First-principles data

Task: estimate the EAM (force field) result for Ti2W2CoAl7 [Imm2].
Answer: Hill-averaged shear modulus G_H 27.79 GPa, isotropic Young's modulus in the Voigt–Reuss–Hill (VRH) scheme 76.55 GPa, Poisson's ratio (Hill) 0.377, longitudinal sound speed in the polycrystalline material 4.855 km/s, transverse wave speed c_T in a polycrystalline solid 2.156 km/s and Θ_D (elastic) 284.8 K

Task: estimate the PET-OMat-S (machine-learned potential) result for Ti3MoAl8 [Cm].
Answer: Hill-averaged shear modulus G_H 67.35 GPa, isotropic Young's modulus in the Voigt–Reuss–Hill (VRH) scheme 168.1 GPa, Poisson's ratio (Hill) 0.248, longitudinal sound speed in the polycrystalline material 7.073 km/s, transverse wave speed c_T in a polycrystalline solid 4.096 km/s and Θ_D (elastic) 540.6 K

Q: What does PET-OMAD-S (machine-learned potential) give for BaRh3Cd2 [P6/mmm, hexagonal]?
A: The Hill-averaged shear modulus G_H is 49.54 GPa, the isotropic Young's modulus in the Voigt–Reuss–Hill (VRH) scheme is 128.9 GPa, the C11 is 156.3 GPa, the C12 is 69.63 GPa, the C13 is 78.18 GPa and the C33 is 225.0 GPa.

Q: What does DFT (PBEsol) give for PbTeWO6 [P3, trigonal]?
A: The Hill-averaged shear modulus G_H is 29.57 GPa, the isotropic Young's modulus in the Voigt–Reuss–Hill (VRH) scheme is 74.89 GPa, the C11 is 142.8 GPa, the C12 is 74.62 GPa and the C13 is 25.52 GPa.